{"formula": "MgPd14In", "sg": "P4/mmm", "case": "neutral Pd vacancy (site 2 of 5), 32-atom cell, from the pure elements", "xc": "MACE-MPA-0 (machine-learned potential)", "formation energy [eV]": 1.25}
{"formula": "Zn2Cd4Se3STe2", "sg": "Cm, No. 8", "xc": "GGA-PBEsol", "volume [Å³/atom]": 27.6}